Computed values

Formula	Space group	Method	Result
Cd2ZnTe3	Cmc21	r²SCAN+rVV10	V/N 32.3 Å³/atom
LiRh$_6$SiP$_3$	P-6m2	r2SCAN	logarithmic average phonon frequency ω$_{log}$ in r2SCAN 17.0 meV; r2SCAN London penetration depth λ$_L$ in the clean limit 85 nm; clean-limit coherence length (r2SCAN) 335 nm; superconducting gap variation over the Fermi surface (r2SCAN) 42 %; λ⟨ω²⟩ (r2SCAN) 250 meV²